DFT results

Compound  Case  Theory  Remark  Thermodynamically stable charge state for all Fermi levels in the gap of amorphous In$_{3}$GaZn$_{2}$O$_{8}$ [e]
Zn interstitial near the amorphous HfO$_{2}$/amorphous In$_{3}$GaZn$_{2}$O$_{8}$ interface  2.9 Å into the amorphous HfO2 from interface 2, bonded to 5 O at charge +2  HISS  one site in one model; shallow levels aren't counted  2